DFT results

Formula	Symmetry	System	Method	Remark	Result
zinc-blende ZnS	F-43m	+2.4% uniaxial strain along [111]	Stillinger-Weber (force field)	-	energy relative to the unstrained cell 2.199 meV/atom; uniaxial stress, positive in tension 1.340 GPa
Sr2AlSbO6	Fm-3m	+1.5% uniaxial strain along [110]	PBE	-	energy relative to the unstrained cell 2.031 meV/atom; uniaxial stress, positive in tension 3.776 GPa
Ge3C	P-4m2, no. 115	under biaxial strain of +2.4% in the (110) plane, other dimensions fixed	PBEsol	doubtful	energy relative to the unstrained cell 13.21 meV/atom
Al4VNbSc2Sb4	C222, no. 21	under biaxial strain of +1.6% in the (010) plane, other dimensions fixed	MACE-MPA-0 (machine-learned potential)	-	energy relative to the unstrained cell 5.859 meV/atom; mean in-plane stress, positive in tension 2.809 GPa
TiZrHfN3	P3m1, no. 156	biaxially strained by -1.2% in the (0001) plane	PET-MAD-S 1.6 (machine-learned potential)	-	energy relative to the unstrained cell 3.764 meV/atom; mean in-plane stress, positive in tension -4.550 GPa
Ta2ScYO8	P2, no. 3	uniaxial [010] strain of +2%, laterally clamped	rVV10	doubtful: it includes the strain energy of another functional's geometry	energy relative to the unstrained cell -6.060 meV/atom
PbSiCl6	P312	+0.75% shear strain between [11-20] and [0001]	MACE-MPA-0+D3(BJ) (machine-learned potential)	-	energy relative to the unstrained cell 0.004 meV/atom; shear stress 0.006 GPa
ordered GaSb0.75As0.25	P-43m, no. 215	uniaxial [001] strain of -1%	SevenNet-l3i5 (machine-learned potential)	-	energy relative to the unstrained cell 0.342 meV/atom; uniaxial stress, positive in tension -0.388 GPa
WMoO6	Pc	+1.2% shear strain between [001] and [010]	PBE	-	energy relative to the unstrained cell 0.224 meV/atom; shear stress 0.434 GPa
quartz (silicon(IV) oxide)	P3_221, no. 154	uniaxial [1-100] strain of +3%	WC	-	energy relative to the unstrained cell 2.009 meV/atom; uniaxial stress, positive in tension 1.738 GPa
Sc2InN3	C2/m	+1.6% biaxial strain in the (001) plane, other dimensions held	LDA	-	energy relative to the unstrained cell 8.403 meV/atom; mean in-plane stress, positive in tension 7.759 GPa
ZnHgSSe	R3m, no. 160	biaxially strained by +1% in the (0001) plane	Stillinger-Weber (force field)	-	energy relative to the unstrained cell 1.678 meV/atom; mean in-plane stress, positive in tension 1.153 GPa
Pb2MgS2Se	Immm, no. 71	under biaxial strain of -3.6% in the (001) plane, other dimensions fixed	revPBE	-	energy relative to the unstrained cell 26.84 meV/atom; mean in-plane stress, positive in tension -5.020 GPa
FeMnBi2O6	R3, no. 146	biaxially strained by -3% in the (0001) plane	PBEsol	doubtful	energy relative to the unstrained cell 18.40 meV/atom
ordered Sn0.25Ge0.75O2	Immm, no. 71	uniaxial [010] strain of -1.2%	PET-OMAD-S (machine-learned potential)	-	energy relative to the unstrained cell 1.707 meV/atom; uniaxial stress, positive in tension -4.566 GPa
Sn2SeTe	Cm	+1.5% uniaxial strain along [001], other dimensions held	rSCAN	-	energy relative to the unstrained cell 1.509 meV/atom; uniaxial stress, positive in tension 1.060 GPa